Computed values

| Formula | Symmetry | Case | Functional | Remark | Magnetic moment [μB/atom] |
|---|---|---|---|---|---|
| MnRhPd₆ intermetallic | No. 123 | - | r²SCAN | doubtful | 0.00 |
| FeIr4Si2 | R-3m | - | PBEsol | - | 0.53 |
| U3O8 | P-31m | +5.4% shear strain between [1-100] and [11-20] | PBEsol | - | 0.18 |
| Y₆FeBi₂ intermetallic | No. 189 | - | r²SCAN | - | 0.01 |
| Co₅PdNi₂ intermetallic | No. 160 | at 5 GPa | SOGGA | - | 1.22 |
| Co₄NiCu₅ intermetallic | No. 156 | - | HISS | - | 0.87 |
| Fe₅Ir intermetallic | No. 65 | - | N12 | - | 2.15 |
| scandium uranium copper silicide (ScU₃Cu₈Si₈) | No. 107 | +3% biaxial strain in the (001) plane | HSE06 | - | 0.32 |